At the r²SCAN ΔSCF level, the aluminum–hydrogen complex (Al_Ga–H_i) in wurtzite GaN [P63mc, #186] (charge -1, atom: Ga with 1 H at 1.84 Å and 4 N at 1.97 to 2.03 Å, 1.8 Å from the defect) (remark: such values missed their lab check, which had only other elements) shows a Ga 2p core-level shift (CLS) referenced to the ideal bulk crystal of -0.68 eV, a Ga 2p BE shift due to initial-state effects, relative to the perfect lattice of -0.67 eV and a core-hole screening component of the gallium 2p XPS chemical shift vs. the defect-free crystal of -0.01 eV.

According to r²SCAN with spin–orbit coupling, skutterudite Ru4BaSb12 (r2SCAN-optimized geometry) has a ballistic-limit conductance per cross-sectional area, current crossing the (001) plane of 0.114 ×10¹⁵ S/m², a ballistic-limit conductance per cross-sectional area, current crossing the (110) plane of 0.119 ×10¹⁵ S/m² and a ballistic-limit conductance per cross-sectional area, current crossing the (111) plane of 0.121 ×10¹⁵ S/m².